Simulation summary

Cu (111), bare, reaction [C5H4N]* + Ru(dmbd)(CO)3 → [C5H4N]Ru(dmbd)(CO)2* + CO (Ru(dmbd)(CO)3 = tricarbonyl(2,3-dimethylbutadiene)ruthenium) at a full inhibitor layer of pyridine (bound by pyridine → C5H4N* + ½ H2; 4.7 per nm²), 1.48 nm² cell, gas at 10 Pa by transition-state theory on r2SCAN+rVV10 (remark: not checked against measurements; from a constrained structure, not a true saddle; with estimated vibrations) → Arrhenius parameter Ea for the rate constant from the adsorbed state at 250 °C 3.16 eV, log10 of the prefactor of the reaction from the adsorbed state in s⁻¹ at 250 °C 11.1, log10(k/s⁻¹) from the adsorbed state at 250 °C -19.4, log10 of the probability of reaction per gas-surface collision at 250 °C -33.9
the reaction CH3CH* + O* → CH2CH* + OH* on Ni(111) by RPBE//rev-vdW-DF2 (remark: not checked against measurements) → energy change of the surface reaction, each species adsorbed on its own 0.33 eV
hydroxyl-covered α-Al2O3(0001) surface bearing 15.3 bridging OH groups nm⁻², reaction O-AlMe2* + O3 → O-AlMe(CH2-OOOH)* (oxidant's insertion; following O-H* + AlMe3 → O-AlMe2* + CH4; the grafted Al is bonded to one O and one OH of the surface), 1.37 nm² cell by RPBE//r2SCAN+rVV10 (remark: not checked against measurements) → energy of the product at the best site found, relative to the separated reactants -1.49 eV
gas-phase reaction NiCl2(NH2Me) → NiCl2 + MeNH2 by ωB97M-V//PBE0-D3(BJ) (remark: this method missed its lab check) → bond dissociation energy at 298 K (as an enthalpy) 130.8 kJ/mol, reaction Gibbs energy, ΔrG, at T = 298 K and p = 1 bar 91 kJ/mol, reaction Gibbs energy, ΔrG, at T = 500 K and p = 1 bar 63 kJ/mol, reaction Gibbs energy, ΔrG, at T = 700 K and p = 1 bar 36 kJ/mol
amorphous In-Ga-Zn-O (In:Ga:Zn = 4:1:1), In atom (bonded to 6 O; 3.89 Å from the defect) at an O vacancy (charge +2; the missing O was bonded to 2 In and 1 Ga; nearest metals In at 2.1 Å, In at 2.2 Å, Ga at 2.2 Å, In at 3.2 Å and In at 3.9 Å) by DFT-r2SCAN (remark: not checked against measurements; a learned potential made the glass; without the cell's charged background, about 0.2 eV higher per unit of positive charge; with the core hole its sign may differ) → initial-state indium 1s core-electron binding energy minus its mean value in the film without defects 0.21 eV, defect-induced initial-state shift in the In 1s binding energy of the same atom 0.16 eV
Ru (0001), bare, reaction [C5H7O2]* + Ru(PhEt)(Et-chd) → [C5H7O2]Ru(PhEt)* + Et-chd (Ru(PhEt)(Et-chd) = (1-ethyl-1,4-cyclohexadiene)(ethylbenzene)ruthenium) at a full inhibitor layer of acetylacetone (enol) (bound by Hacac → C5H7O2* + ½ H2; 2.5 per nm²), 1.57 nm² cell, gas at 10 Pa by transition-state theory on rev-vdW-DF2//r2SCAN+rVV10 (remark: not checked against measurements; from a constrained structure, not a true saddle; the constraint may raise the top; the true top may be higher; with estimated vibrations) → Arrhenius parameter Ea for the rate constant from the adsorbed state at 250 °C 2.67 eV, log10(k/s⁻¹) from the adsorbed state at 250 °C -10.7, log10 of the probability of reaction per gas-surface collision at 250 °C -22.2
amorphous Ga-Zn mixed oxide with a molar Ga-to-Zn ratio of 1:5, O atom (neighbours Ga at 1.87 Å (which has 3 O), Zn at 2.04 Å (4 O), Zn at 2.04 Å (4 O), Zn at 2.14 Å (4 O); 3.43 Å from the defect) at an O vacancy (charge +1; the missing O was bonded to 1 Ga and 3 Zn; nearest metals Ga at 1.7 Å, Zn at 1.8 Å, Zn at 2.8 Å, Zn at 2.8 Å and Zn at 3.1 Å) by DFT-r2SCAN (remark: a learned potential made the glass; this form is never the stable one in HSE06) → s-like net spin within the atom's PAW radius 0.004 electrons, on-site p spin magnetisation within the PAW radius 0.050 electrons
gas-phase reaction Al(CH3)3 + Si(NH2)4 → Al(CH3)2(NH2) + Si(CH3)(NH2)3, second reactant: a molecular model of an amino group; surface modeled: silicon nitride by r2SCAN-D4//ωB97X-D3(BJ) (remark: not checked against measurements) → enthalpy change from reactants to products at 298 K -30.9 kJ/mol
gaseous GeCpMe3⁻, doublet, in loosely held pieces, anion of: (cyclopentadienyl)trimethylgermane by ωB97X-D3(BJ) (remark: the ion is at best metastable) → zero-point energy 5.167 eV
the gas-phase dissociative electron attachment e⁻ + MnI(CO)5 → Mn(CO)5⁻ + I by B2GP-PLYP-D3(BJ)//ωB97X-D3(BJ) (remark: not checked against measurements; the double hybrid and the other functionals disagree) → 0 K thermochemical limit for the reaction -1.90 eV
Co interstitial within a freestanding 2H-WS2 monolayer by rev-vdW-DF2 (remark: the same atoms are lower as another defect; such values missed their lab check) → (+2/+1) defect level above the top of the valence band -0.69 eV, (+2/+1) defect level below the bottom of the conduction band 2.55 eV, position of the +2/+1 defect transition level relative to E_vac -6.62 eV, (+1/0) defect level above the top of the valence band 0.21 eV, (+1/0) defect level below the bottom of the conduction band 1.65 eV, position of the +1/0 defect transition level relative to E_vac -5.72 eV
clean (100)-oriented TiN surface, reaction Mo(NtBu)2(NMe2)2 → Mo(NtBu)2(NMe2)* + NMe2* (Mo(NtBu)2(NMe2)2 = bis(tert-butylimido)bis(dimethylamido)molybdenum), 1.78 nm² cell by RPBE//r2SCAN+rVV10 (remark: r2SCAN+rVV10 missed its lab check on barriers) → activation barrier from the adsorbed state 1.13 eV, apparent barrier (transition state vs. separated reactants) 1.62 eV
interstitial F in non-crystalline Ga2O3, at a site where it rests at charge -1 as a fluoride ion, with F bonded to Ga at 2.03 Å, Ga at 2.06 Å, Ga at 2.29 Å, Fermi level at the conduction band minimum, against ½F2 by DD-PBE0 (remark: a learned potential made the glass; not checked against measurements; one site in one model) → E_form, charge state -1 -4.33 eV
gas-phase ion-pair formation e⁻ + SiMe(OH) → Si(OH)⁺ + CH3⁻ + e⁻ by PBE0-D3(BJ)//ωB97X-D3(BJ) (remark: not checked against measurements) → 0 K thermochemical limit for the reaction 9.92 eV
ionizing electron–C2F5CN collision producing CF2CN + CF3⁺ + 2e in the gas phase, parent molecule: pentafluoropropionitrile by r2SCAN-D4//ωB97X-D3(BJ) → 0 K thermochemical limit for the reaction 12.38 eV
O-atom loss on electron ionization of gaseous ClO2 (products: ClO⁺ + O + 2 e⁻) by B2GP-PLYP-D3(BJ)//ωB97X-D3(BJ) (remark: not checked against measurements) → 0 K thermochemical limit for the reaction 13.21 eV